Task: estimate the r2SCAN meta-GGA result for Ba3MoN3 (P63/m).
Answer: phonon mean free path at 50% cumulative lattice thermal conductivity at 300 K (BTE, r2SCAN) 58.3 nm and proportion of heat-carrying phonon scattering due to four-phonon interactions in an r2SCAN BTE calculation at 300 K 8.5 %

Q: What does r2SCAN+rVV10 give for Ge3Te4 (R-3m)?
A: The phonon mean free path at 50% cumulative lattice thermal conductivity at 300 K (BTE, r2SCAN) is 10.8 nm and the proportion of heat-carrying phonon scattering due to four-phonon interactions in an r2SCAN BTE calculation at 300 K is 9.5 %.

Q: What does r2SCAN+rVV10 give for monoclinic InAsTe3 (P21/m)?
A: The phonon mean free path at 50% cumulative lattice thermal conductivity at 300 K (BTE, r2SCAN) is 20.9 nm and the proportion of heat-carrying phonon scattering due to four-phonon interactions in an r2SCAN BTE calculation at 300 K is 6.5 %.

Q: What does r2SCAN meta-GGA give for cubic Hg3CdTe4 (P-43m)?
A: The phonon mean free path at 50% cumulative lattice thermal conductivity at 300 K (BTE, r2SCAN) is 19.9 nm, the proportion of heat-carrying phonon scattering due to four-phonon interactions in an r2SCAN BTE calculation at 300 K is 43.7 % and the relative increase in r²SCAN κ_lat at T = 300 K on removing phonon-isotope scattering is 0.2 %.

Task: estimate the r2SCAN meta-GGA result for monoclinic YVO2(SeO3)2 (P21/c).
Answer: phonon mean free path at 50% cumulative lattice thermal conductivity at 300 K (BTE, r2SCAN) 8.1 nm, isotopically pure average lattice thermal conductivity at 300 K (r2SCAN, BTE) 0.94 W/(m·K), proportion of heat-carrying phonon scattering due to four-phonon interactions in an r2SCAN BTE calculation at 300 K 35.2 % and maximum directional lattice thermal conductivity at 300 K from the Boltzmann transport equation with r2SCAN 1.18 W/(m·K)

Task: estimate the r2SCAN+rVV10 result for monoclinic InSb3Se6 (P21/m).
Answer: phonon mean free path at 50% cumulative lattice thermal conductivity at 300 K (BTE, r2SCAN) 13.2 nm, isotopically pure average lattice thermal conductivity at 300 K (r2SCAN, BTE) 1.05 W/(m·K), proportion of heat-carrying phonon scattering due to four-phonon interactions in an r2SCAN BTE calculation at 300 K 9.0 % and maximum directional lattice thermal conductivity at 300 K from the Boltzmann transport equation with r2SCAN 1.99 W/(m·K)

Q: What does r2SCAN meta-GGA give for tetragonal EuIr4In2Ge4 (I-42m)?
A: The phonon mean free path at 50% cumulative lattice thermal conductivity at 300 K (BTE, r2SCAN) is 57.0 nm and the proportion of heat-carrying phonon scattering due to four-phonon interactions in an r2SCAN BTE calculation at 300 K is 4.0 %.

Q: What does r2SCAN meta-GGA give for rhombohedral In3SnO6 (R-3)?
A: The phonon mean free path at 50% cumulative lattice thermal conductivity at 300 K (BTE, r2SCAN) is 52.7 nm, the proportion of heat-carrying phonon scattering due to four-phonon interactions in an r2SCAN BTE calculation at 300 K is 5.4 % and the relative increase in r²SCAN κ_lat at T = 300 K on removing phonon-isotope scattering is 0.13 %.

Q: What does r2SCAN meta-GGA give for RaGa4O7 (Pnma)?
A: The phonon mean free path at 50% cumulative lattice thermal conductivity at 300 K (BTE, r2SCAN) is 4.2 nm and the proportion of heat-carrying phonon scattering due to four-phonon interactions in an r2SCAN BTE calculation at 300 K is 13.0 %.

Q: What does r2SCAN meta-GGA give for tetragonal Gd2O2Te (I4/mmm)?
A: The phonon mean free path at 50% cumulative lattice thermal conductivity at 300 K (BTE, r2SCAN) is 6.5 nm and the proportion of heat-carrying phonon scattering due to four-phonon interactions in an r2SCAN BTE calculation at 300 K is 9.2 %.

Q: What does r2SCAN+rVV10 give for orthorhombic Y2GaS (Cmcm)?
A: The phonon mean free path at 50% cumulative lattice thermal conductivity at 300 K (BTE, r2SCAN) is 47.6 nm and the proportion of heat-carrying phonon scattering due to four-phonon interactions in an r2SCAN BTE calculation at 300 K is 12.5 %.

Task: estimate the r2SCAN meta-GGA result for tetragonal Li2EuSiS4 (I-42m).
Answer: phonon mean free path at 50% cumulative lattice thermal conductivity at 300 K (BTE, r2SCAN) 24.2 nm and proportion of heat-carrying phonon scattering due to four-phonon interactions in an r2SCAN BTE calculation at 300 K 8.2 %

Q: What does r2SCAN+rVV10 give for Bi4Te3Se3 (R3m)?
A: The phonon mean free path at 50% cumulative lattice thermal conductivity at 300 K (BTE, r2SCAN) is 38.5 nm, the isotopically pure average lattice thermal conductivity at 300 K (r2SCAN, BTE) is 1.59 W/(m·K) and the proportion of heat-carrying phonon scattering due to four-phonon interactions in an r2SCAN BTE calculation at 300 K is 7.0 %.

Q: What does r2SCAN meta-GGA give for orthorhombic LiMnFeO4 (Imma)?
A: The phonon mean free path at 50% cumulative lattice thermal conductivity at 300 K (BTE, r2SCAN) is 93.1 nm and the proportion of heat-carrying phonon scattering due to four-phonon interactions in an r2SCAN BTE calculation at 300 K is 5.1 %.

Q: What does r2SCAN meta-GGA give for orthorhombic Sr2CuCoN2 (Pmmm)?
A: The phonon mean free path at 50% cumulative lattice thermal conductivity at 300 K (BTE, r2SCAN) is 38.0 nm and the proportion of heat-carrying phonon scattering due to four-phonon interactions in an r2SCAN BTE calculation at 300 K is 10.7 %.

Q: What does r2SCAN+rVV10 give for rhombohedral InSbTe3 (R3m)?
A: The phonon mean free path at 50% cumulative lattice thermal conductivity at 300 K (BTE, r2SCAN) is 10.1 nm, the isotopically pure average lattice thermal conductivity at 300 K (r2SCAN, BTE) is 0.76 W/(m·K), the proportion of heat-carrying phonon scattering due to four-phonon interactions in an r2SCAN BTE calculation at 300 K is 11.9 % and the maximum directional lattice thermal conductivity at 300 K from the Boltzmann transport equation with r2SCAN is 0.98 W/(m·K).

Q: What does r2SCAN meta-GGA give for tetragonal La2SnO (P4/nmm)?
A: The phonon mean free path at 50% cumulative lattice thermal conductivity at 300 K (BTE, r2SCAN) is 29.2 nm and the proportion of heat-carrying phonon scattering due to four-phonon interactions in an r2SCAN BTE calculation at 300 K is 12.9 %.

Q: What does r2SCAN meta-GGA give for hexagonal CaAgAs (P-62m)?
A: The phonon mean free path at 50% cumulative lattice thermal conductivity at 300 K (BTE, r2SCAN) is 19.8 nm and the proportion of heat-carrying phonon scattering due to four-phonon interactions in an r2SCAN BTE calculation at 300 K is 12.0 %.

Task: estimate the r2SCAN meta-GGA result for SrIn2As2 (P63/mmc).
Answer: phonon mean free path at 50% cumulative lattice thermal conductivity at 300 K (BTE, r2SCAN) 34.0 nm, proportion of heat-carrying phonon scattering due to four-phonon interactions in an r2SCAN BTE calculation at 300 K 7.3 % and relative increase in r²SCAN κ_lat at T = 300 K on removing phonon-isotope scattering 0.27 %

Task: estimate the r2SCAN meta-GGA result for MnTiO3-I.
Answer: phonon mean free path at 50% cumulative lattice thermal conductivity at 300 K (BTE, r2SCAN) 44.0 nm and proportion of heat-carrying phonon scattering due to four-phonon interactions in an r2SCAN BTE calculation at 300 K 6.2 %

Q: What does r2SCAN meta-GGA give for cubic CuGaCr4Te8 (F-43m)?
A: The phonon mean free path at 50% cumulative lattice thermal conductivity at 300 K (BTE, r2SCAN) is 101.1 nm and the proportion of heat-carrying phonon scattering due to four-phonon interactions in an r2SCAN BTE calculation at 300 K is 7.0 %.

Q: What does r2SCAN meta-GGA give for trigonal La3N2Se (P-3m1)?
A: The phonon mean free path at 50% cumulative lattice thermal conductivity at 300 K (BTE, r2SCAN) is 15.4 nm and the proportion of heat-carrying phonon scattering due to four-phonon interactions in an r2SCAN BTE calculation at 300 K is 9.2 %.

Task: estimate the r2SCAN+rVV10 result for FeIn2S4 (P-3m1).
Answer: phonon mean free path at 50% cumulative lattice thermal conductivity at 300 K (BTE, r2SCAN) 17.2 nm and proportion of heat-carrying phonon scattering due to four-phonon interactions in an r2SCAN BTE calculation at 300 K 11.1 %

Q: What does r2SCAN+rVV10 give for orthorhombic Ga4P3N (Amm2)?
A: The phonon mean free path at 50% cumulative lattice thermal conductivity at 300 K (BTE, r2SCAN) is 149.2 nm and the proportion of heat-carrying phonon scattering due to four-phonon interactions in an r2SCAN BTE calculation at 300 K is 12.1 %.

Q: What does r2SCAN meta-GGA give for orthorhombic Sr2Al2O5 (Pbca)?
A: The phonon mean free path at 50% cumulative lattice thermal conductivity at 300 K (BTE, r2SCAN) is 51.3 nm, the isotopically pure average lattice thermal conductivity at 300 K (r2SCAN, BTE) is 3.28 W/(m·K) and the proportion of heat-carrying phonon scattering due to four-phonon interactions in an r2SCAN BTE calculation at 300 K is 7.8 %.

Q: What does r2SCAN meta-GGA give for cubic Gd2Sn2O7 (Fd-3m)?
A: The phonon mean free path at 50% cumulative lattice thermal conductivity at 300 K (BTE, r2SCAN) is 67.7 nm and the proportion of heat-carrying phonon scattering due to four-phonon interactions in an r2SCAN BTE calculation at 300 K is 14.0 %.

Q: What does r2SCAN meta-GGA give for BaAl4O7 (Pnma)?
A: The phonon mean free path at 50% cumulative lattice thermal conductivity at 300 K (BTE, r2SCAN) is 2.3 nm and the proportion of heat-carrying phonon scattering due to four-phonon interactions in an r2SCAN BTE calculation at 300 K is 10.9 %.

Q: What does r2SCAN+rVV10 give for tetragonal HgIn2GeAs4 (I-42m)?
A: The phonon mean free path at 50% cumulative lattice thermal conductivity at 300 K (BTE, r2SCAN) is 52.0 nm and the proportion of heat-carrying phonon scattering due to four-phonon interactions in an r2SCAN BTE calculation at 300 K is 25.9 %.

Task: estimate the r2SCAN meta-GGA result for Sr5Nb4O15 (P-3c1).
Answer: phonon mean free path at 50% cumulative lattice thermal conductivity at 300 K (BTE, r2SCAN) 8.3 nm and proportion of heat-carrying phonon scattering due to four-phonon interactions in an r2SCAN BTE calculation at 300 K 16.1 %

Task: estimate the r2SCAN meta-GGA result for orthorhombic Sr5Al6O14 (Cmc21).
Answer: phonon mean free path at 50% cumulative lattice thermal conductivity at 300 K (BTE, r2SCAN) 32.1 nm and proportion of heat-carrying phonon scattering due to four-phonon interactions in an r2SCAN BTE calculation at 300 K 10.8 %

Task: estimate the r2SCAN+rVV10 result for VS2Br2 (P-1).
Answer: phonon mean free path at 50% cumulative lattice thermal conductivity at 300 K (BTE, r2SCAN) 38.5 nm, proportion of heat-carrying phonon scattering due to four-phonon interactions in an r2SCAN BTE calculation at 300 K 4.6 % and relative increase in κph at T = 300 K with all elements monoisotopic (r²SCAN including dispersion forces) 0.49 %

Q: What does r2SCAN+rVV10 give for rhombohedral HgInAsSe (R3m)?
A: The phonon mean free path at 50% cumulative lattice thermal conductivity at 300 K (BTE, r2SCAN) is 10.6 nm and the proportion of heat-carrying phonon scattering due to four-phonon interactions in an r2SCAN BTE calculation at 300 K is 39.3 %.